DFT results

- monoclinic Sm₂PmTl₃S₆ [C2/m]: r2SCAN+rVV10 cell volume per atom 27 Å^3/atom
- triclinic C₁₅H₁₃BrCl₂N₂O₃ [P1̄]: r2SCAN+rVV10 mean Bader atomic volume of carbon 9.0 Å³, mean Bader atomic volume of hydrogen 5.4 Å³, mean Bader atomic volume of oxygen 17.0 Å³, mean Bader atomic volume of nitrogen 13.8 Å³, mean Bader atomic volume of bromine 35.9 Å³, mean Bader atomic volume of chlorine 28.0 Å³
- Na4CuAuP2 [C2/m]: r2SCAN electron effective mass for density of states calculations 0.40 m_0, electron effective density of states (Nc) at room temperature 6.3e+18 cm⁻³, gap to the next-higher conduction band 0.22 eV, effective mass of holes 0.42 m_0, mh* (DOS) 2.4 m_0, effective density of states for holes at room temperature 9.2e+19 cm⁻³
- tetragonal W₂V [I4/mmm]: r2SCAN interband imaginary permittivity ε″ at 0.5 eV 42, interband imaginary permittivity ε″ at 0.75 eV 36, interband imaginary permittivity ε″ at 1 eV 32, interband imaginary permittivity ε″ at 1.25 eV 34, interband imaginary permittivity ε″ at 1.5 eV 29, interband imaginary permittivity ε″ at 2 eV 24
- orthorhombic Rh₃Sc₂Y₃ [Cmcm]: r2SCAN Bader partial charge averaged over Y sites 1.51 e, Bader partial charge averaged over Sc sites 1.35 e, Bader partial charge averaged over Rh sites -2.41 e
- orthorhombic Al₃ZnIr₄ [Pmmm]: r2SCAN mean Bader atomic volume of iridium 21.4 Å³, mean Bader atomic volume of zinc 9.4 Å³, mean Bader atomic volume of aluminum 4.2 Å³
- rhombohedral Co₇Mn₂Y₃ [R3̄m]: r2SCAN (remark: metallic, and in good metals electrons carry most of the heat) Pugh's ductility index (B/G) 3.25, longitudinal acoustic velocity 4.81 km/s, S-wave velocity VS 2.25 km/s, mean sound speed 2.53 km/s, Debye temperature TD 304 K, κ_min 0.84 W/(m·K)
- tetragonal Zn₂Mg₄Ca [P4₂/mnm]: r2SCAN (remark: metallic, and in good metals electrons carry most of the heat) Pugh's ductility index (B/G) 2.05, longitudinal acoustic velocity 4.94 km/s, S-wave velocity VS 2.68 km/s, mean sound speed 2.99 km/s, Debye temperature TD 317 K, κ_min 0.72 W/(m·K)
- Ba2BiAlS5 [Cmc21]: r2SCAN+rVV10 shifted to the HSE06 gap absorption threshold for vertical transitions at α = 1 μm⁻¹ 3.04 eV, calculated onset energy in excess of the band gap Eg 0.26 eV, absorption threshold for vertical transitions at α = 10 μm⁻¹ 3.68 eV, direct absorption coefficient at 589 nm 0.00 per μm, ideal solar cell efficiency for a 0.5 μm thick absorber with direct absorption only 3.8 %
- monoclinic KPO₃NH₃ [P2₁/c]: r2SCAN electron effective mass for density of states calculations 0.56 m_0, electron effective density of states (Nc) at room temperature 1.1e+19 cm⁻³, gap to the next-higher conduction band 1.08 eV, effective mass of holes 47 m_0, mh* (DOS) 19 m_0, effective density of states for holes at room temperature 2.1e+21 cm⁻³
- CaBr2·H2O [Pnma]: r2SCAN+rVV10 energy separation between the two highest valence bands 0.00 eV
- hexagonal In₃Co₂Sc₃ [P6̄2m]: r2SCAN calculated energy gap 0.0 eV
- In2S3 [Fddd]: r2SCAN electron effective mass for density of states calculations 1.4 m_0, electron effective density of states (Nc) at room temperature 4.3e+19 cm⁻³, gap to the next-higher conduction band 0.00 eV, effective mass of holes 1.3 m_0, mh* (DOS) 2.9 m_0, effective density of states for holes at room temperature 1.2e+20 cm⁻³
- monoclinic PaCa₂Na₃S₆ [C2/m]: r2SCAN ΔHf -2.0 eV/atom
- La3Ir2Zn9 [Immm]: r2SCAN unscreened free-electron (Drude) plasma energy 3.04 eV, minimum principal-axis bare plasma energy ħω_p,min 2.61 eV, lowest plasmon energy 13.18 eV, LSPR quality factor −ε′/ε″ (λ = 633 nm) 0.26, solar energy absorption of an opaque layer 38 %, light transmittance τv of a 10 nm layer 27 %
- tetragonal CuPtPdTi [I4̄m2]: r2SCAN ΔHf -0.7 eV/atom
- NiFeO(PO4) [Pnma]: r2SCAN+U b-axis electron effective mass 5.8 m_0
- tetragonal Bi₂Sc₂Ca₂As [I4/mmm]: r2SCAN+rVV10 cell volume per atom 29 Å^3/atom
- Hf2C [R-3m]: r2SCAN density of states at the Fermi energy including spin-orbit interaction 0.66 per eV per atom, binding energy per atom relative to free atoms (SOC included) 7.29 eV/atom
- monoclinic LaCa₂Sr₃Te₆ [C2/m]: r2SCAN+rVV10 calculated energy gap 0.0 eV
- Mg2SnGeP4 [I-4]: r2SCAN bulk modulus K 67 GPa
- TlSrPS4 [Pnma]: HSE06 calculated energy gap 2.9 eV
- tetragonal ScLaSi [I4/mmm]: r2SCAN modulus of elasticity in shear 43.1 GPa, Young's modulus 106 GPa, lateral contraction ratio ν 0.23, ρ 4.56 g/cc, bulk modulus (K) 65.0 GPa, universal elastic anisotropy (AU) 0.24
- C7H6S5 [P-1]: r2SCAN+rVV10 per-atom electron population of the occupied C(2p) states 3.2, per-atom electron population of the occupied H(1s) states 0.6, centre of gravity of the occupied H 1s states with respect to the top of the valence band -5.65 eV, per-atom electron population of the occupied S(3p) states 4.0, centre of gravity of the occupied S 3p states with respect to the top of the valence band -4.44 eV